Si(110), with one H on each top Si atom, then modified (H replaced by F: 0.8 per nm²), recoil ejection of SiF from the surface, kick along the outward normal to the group SiF as a whole, which has 3 Si-Si bonds to the surface and whose Si lies 1.31 Å below the highest atom, 1.25 nm² cell at 0 K by r2SCAN (remark: Bader's method divides the host's own bonds unreliably) -> Bader charge of the kicked Si (before the kick) 0.87 e, mean Bader charge of the Si bonded to it (before the kick) 0.33 e